Calculated properties

| Formula | Case | Functional | Remark | Log10 of the uptake rate on Cu(111) over that on SiO2 (250 °C) | Log10 of the uptake rate on Cu(111) over that on SiO2 (350 °C) |
|---|---|---|---|---|---|
| clean (111) surface of copper in comparison with amorphous SiO2 bearing 4.1 OH per square nanometer | initial uptake of Hf(NO3)4 after the inhibitor acetylacetone (enol) (100 Pa; a layer with a one-molecule gap in each cell wherever it stays), precursor supplied at 10 Pa | transition-state theory on r2SCAN+rVV10 (no better than guessing on published processes) | this method missed its lab check on sticking probabilities; first steps on ideal surfaces, not a film's selectivity; one patch of a glass that a learned potential made; the slab has a lower form; this approach missed its lab check on selectivity; uptake on Cu(111) may be too high | 2.6 | 3.2 |